Computed values

crystal & symmetry & theory & remark & E_form [eV per atom] \\
\hline
Cr₃ReSi₄ & #146 & DFT-PBEsol & - & -0.37 \\
Lu₂ScAlO₆ & #123 & LAK & doubtful: it includes the strain energy of another functional's geometry & -3.29 \\
BaSrNbPbO₆ & #47 & DFT-PBEsol & - & -2.45 \\
NaYSeTe & #160 & WC & doubtful: it includes the strain energy of another functional's geometry & -1.51 \\
NaTl₂NiF₆ & #225 & PBE+U & - & -2.24 \\
HfMo₃N₄ & #123 & MACE-MPA-0 (machine-learned potential) & - & -0.61 \\
SnSiC2 & P63mc & DFT-r2SCAN & doubtful: it includes the strain energy of another functional's geometry & 0.34 \\
HgZnS₂ & #156 & PBE+D4 & doubtful: it includes the strain energy of another functional's geometry & -0.55 \\
Al₄PAs₂Sb & #25 & DFT-PBEsol & - & -0.35 \\
GeSc₂Te₄ & #119 & DFT-PBE & - & -0.81 \\
TaNbCo₄ & #187 & DFT-PBEsol & - & -0.23 \\
AsTe & #225 & DFT-PBE & - & 0.10 \\
Au₂Ge & #194 & DFT-PBEsol & - & 0.08 \\
Li₄NbAu₃O₈ & #12 & SevenNet-l3i5 (machine-learned potential) & - & -1.25 \\
VNb2CN2 & I4mm & DFT-PBE & - & -0.84 \\
Mg₂SSe & #8 & DFT-PBE & - & -1.39 \\